Simulation summary

Within scalar-relativistic Hartree-Fock, a pair of neutral Pd and Ir atoms in vacuum (ΔE = E_pair − ΣE_atom, lowest electronic state identified) (remark: not checked against measurements) is found to have an interaction energy at a separation of 0.9 Å of 420.8 eV and an interaction energy at a separation of 1 Å of 255.0 eV.

Within scalar-relativistic r2SCAN, a pair of neutral Ti and Sb atoms in vacuum (ΔE = E_pair − ΣE_atom, lowest electronic state identified) (remark: not checked against measurements; r2SCAN's free Ti atom has a configuration that isn't the lowest in CCSD(T)) is found to have an interaction energy at a separation of 1.6 Å of 13.76 eV, an interaction energy at a separation of 1.8 Å of 4.846 eV, an interaction energy at a separation of 2 Å of 0.608 eV, an interaction energy at a separation of 2.2 Å of -1.279 eV and an interaction energy at a separation of 2.4 Å of -1.939 eV.

Within scalar-relativistic Hartree-Fock, a pair of neutral Mn and Lu atoms in vacuum (ΔE = E_pair − ΣE_atom, lowest electronic state identified) (remark: not checked against measurements) is found to have an interaction energy at a separation of 0.3 Å of 9789.7 eV, an interaction energy at a separation of 0.35 Å of 6499.5 eV, an interaction energy at a separation of 0.4 Å of 4395.3 eV, an interaction energy at a separation of 0.45 Å of 3041.0 eV, an interaction energy at a separation of 0.5 Å of 2161.5 eV and an interaction energy at a separation of 0.6 Å of 1163.4 eV.

a pair of neutral Ti and As atoms in vacuum (ΔE = E_pair − ΣE_atom, lowest electronic state identified) was studied in scalar-relativistic Hartree-Fock (remark: not checked against measurements), where its interaction energy at a separation of 0.25 Å equals 7877.4 eV, its interaction energy at a separation of 0.3 Å equals 5122.5 eV, its interaction energy at a separation of 0.35 Å equals 3527.6 eV, its interaction energy at a separation of 0.4 Å equals 2518.5 eV, its interaction energy at a separation of 0.45 Å equals 1756.7 eV and its interaction energy at a separation of 0.5 Å equals 1253.1 eV.

a pair of neutral S and Y atoms in vacuum (ΔE = E_pair − ΣE_atom, lowest electronic state identified) was studied in scalar-relativistic CCSD(T) (remark: not checked against measurements; less sure, as one determinant describes the pair poorly), where its interaction energy at a separation of 1.2 Å equals 51.79 eV.

Within scalar-relativistic Hartree-Fock, a pair of neutral C and Os atoms in vacuum (ΔE = E_pair − ΣE_atom, lowest electronic state identified) (remark: not checked against measurements; lacks spin-orbit coupling, which matters here) is found to have an interaction energy at a separation of 1.4 Å of 0.509 eV and an interaction energy at a separation of 1.5 Å of -1.166 eV.

a pair of neutral Li and W atoms in vacuum (ΔE = E_pair − ΣE_atom, lowest electronic state identified) was studied in scalar-relativistic PBE0 (remark: not checked against measurements), where its interaction energy at a separation of 0.125 Å equals 9298.9 eV, its interaction energy at a separation of 0.15 Å equals 6631.4 eV, its interaction energy at a separation of 0.2 Å equals 3663.6 eV, its interaction energy at a separation of 0.25 Å equals 2219.9 eV, its interaction energy at a separation of 0.3 Å equals 1447.4 eV and its interaction energy at a separation of 0.35 Å equals 990.1 eV.

an isolated pair of neutral Tc and Pd atoms (lowest electronic state found, relative to the separate atoms) was studied in scalar-relativistic ωB97M-V (remark: not checked against measurements), where its interaction energy at a separation of 0.7 Å equals 951.8 eV, its interaction energy at a separation of 0.8 Å equals 550.8 eV, its interaction energy at a separation of 0.9 Å equals 323.7 eV, its interaction energy at a separation of 1 Å equals 195.2 eV, its interaction energy at a separation of 1.1 Å equals 119.4 eV and its interaction energy at a separation of 1.2 Å equals 73.38 eV.

Within scalar-relativistic Hartree-Fock, a pair of neutral Li and Na atoms in vacuum (ΔE = E_pair − ΣE_atom, lowest electronic state identified) (remark: not checked against measurements) is found to have an interaction energy at a separation of 1.2 Å of 6.576 eV, an interaction energy at a separation of 1.3 Å of 5.020 eV, an interaction energy at a separation of 1.4 Å of 3.961 eV, an interaction energy at a separation of 1.5 Å of 3.191 eV, an interaction energy at a separation of 1.6 Å of 2.594 eV and an interaction energy at a separation of 1.8 Å of 1.697 eV.

a pair of neutral Ni and Mo atoms in vacuum (ΔE = E_pair − ΣE_atom, lowest electronic state identified) was studied in scalar-relativistic CCSD(T) (remark: not checked against measurements), where its interaction energy at a separation of 0.8 Å equals 304.8 eV, its interaction energy at a separation of 1.4 Å equals 13.45 eV, its interaction energy at a separation of 1.5 Å equals 7.465 eV and its interaction energy at a separation of 2.2 Å equals -1.234 eV.

Within scalar-relativistic r2SCAN, a pair of neutral N and Zr atoms in vacuum (ΔE = E_pair − ΣE_atom, lowest electronic state identified) (remark: not checked against measurements; r2SCAN's free Zr atom has a configuration that isn't the lowest in CCSD(T)) is found to have an interaction energy at a separation of 0.8 Å of 115.5 eV, an interaction energy at a separation of 0.9 Å of 64.77 eV, an interaction energy at a separation of 1 Å of 35.06 eV, an interaction energy at a separation of 1.1 Å of 17.47 eV, an interaction energy at a separation of 1.2 Å of 7.097 eV and an interaction energy at a separation of 1.3 Å of 0.923 eV.

a pair of neutral Xe and Re atoms in vacuum (ΔE = E_pair − ΣE_atom, lowest electronic state identified) was studied in scalar-relativistic LDA (remark: not checked against measurements; lacks spin-orbit coupling, which matters here), where its interaction energy at a separation of 1.2 Å equals 137.5 eV, its interaction energy at a separation of 1.3 Å equals 91.66 eV, its interaction energy at a separation of 1.4 Å equals 60.90 eV, its interaction energy at a separation of 1.5 Å equals 40.58 eV, its interaction energy at a separation of 1.6 Å equals 26.91 eV and its interaction energy at a separation of 1.8 Å equals 11.87 eV.